Within r2SCAN meta-GGA, monoclinic BiRh3O6 (space group C2/m) is found to have a magnetic moment per atom of 0.0 μ_B/atom. Within r2SCAN meta-GGA, trigonal Ta3CdP2S2 (space group P-3m1) is found to have a magnetic moment per atom of 0.0 μ_B/atom. trigonal K2SeO3 (space group P-3m1) was studied in r2SCAN meta-GGA, where its magnetic moment per atom equals 0.0 μ_B/atom. LiNi6I12Br (space group R-3) was studied in r2SCAN+rVV10, where its magnetic moment per atom equals 0.0 μ_B/atom. Within r2SCAN+rVV10, tetragonal LiPd2Al (space group I4/mmm) is found to have a magnetic moment per atom of 0.0 μ_B/atom. Within HSE06 hybrid DFT, orthorhombic Mg8Ni5O16 (space group Pmmm) is found to have a magnetic moment per atom of 0.0 μ_B/atom. SiTe (space group Cmc21) was studied in vdW-DF-cx, where its magnetic moment per atom equals 0.0 μ_B/atom. Within r2SCAN+rVV10, orthorhombic MgAl2Sb2Te (space group Imm2) is found to have a magnetic moment per atom of 0.0 μ_B/atom. Within r2SCAN+U+rVV10, orthorhombic Co(H2PO2)Cl·H2O (space group Pbca) is found to have a magnetic moment per atom of 0.0 μ_B/atom. B1 CaO was studied in HSEsol, where its magnetic moment per atom equals 0.0 μ_B/atom. Within r2SCAN+U, triclinic GdAg7Mn7InF48 (space group P1) (remark: the magnetic order is undecided) is found to have a magnetic moment per atom of 0.3 μ_B/atom. Within r2SCAN+D4, BiAl2O3F3 (space group P31m) is found to have a magnetic moment per atom of 0.0 μ_B/atom.